Crystal & Theory & Remark & Result \\
\hline
Ti diffusion along the Σ5 (001) twist grain boundary in bcc Mo & RPBE & the same calculation in r2SCAN missed its lab check & Q ∥ [310] (incl. any defect formation) 2.52 eV; Q ∥ [-130] (incl. any defect formation) 2.52 eV; activation energy in the easiest direction minus the bulk value -1.57 eV; minimum Qgb plus segregation energy, relative to lattice diffusion -1.45 eV \\
Ru diffusion along the Σ7(321)[-111] STGB in fcc Rh & DFT (r2SCAN) & this method missed its lab check & Q ∥ [-111] (incl. any defect formation) 2.06 eV; Q ∥ [1-45] (incl. any defect formation) 2.23 eV \\